First-principles data

| formula | case | theory | remark | only stable charge state within the gap of amorphous InGaZnO4 [e] |
|---|---|---|---|---|
| interstitial H near the a-HfO2/a-InGaZnO4 interface | 1.0 Å into the amorphous InGaZnO4 from interface 2, bonded to 1 O at charge +1, bonded to 1 Hf + 1 In at charge -1 | r2SCAN | one site in one model; shallow levels aren't counted | 1 |